Calculated properties

- Rb3Tl2Cl3F2 (I4/mmm): r²SCAN+rVV10 mn* parallel to the (001) plane 0.85 m0
- BaSnSeS (#186): r²SCAN+rVV10 mn* parallel to the (001) plane 1.2 m0, electron m* (∥ c) 5.5 m0
- LaOSe (#64): r2SCAN electron m* (∥ c) 0.34 m0, me*[010] 0.35 m0, electron effective mass along [100] 15 m0
- LaLu3S6 (P21/m): r2SCAN me*[010] 0.42 m0, electron m* at 9° relative to [101] 0.81 m0, electron m* at 11° relative to [10−1] 1.3 m0
- CuRhO2 (P63/mmc): r2SCAN mn* parallel to the (001) plane 0.64 m0, electron m* (∥ c) 0.55 m0
- Eu2H2BrCl (#99): r2SCAN mn* parallel to the (001) plane 0.49 m0, electron m* (∥ c) 1.4 m0
- C10H8Br2CdN2 (#15): r²SCAN+rVV10 electron effective mass in a direction tilted 7 degrees from the c axis 1.6 m0, effective mass of conduction electrons along a direction inclined 7° to the reciprocal lattice vector a* 12 m0, me*[010] 21 m0
- MgGa2SnAs4 (#121): r²SCAN+rVV10 mn* parallel to the (001) plane 0.072 m0, electron m* (∥ c) 0.075 m0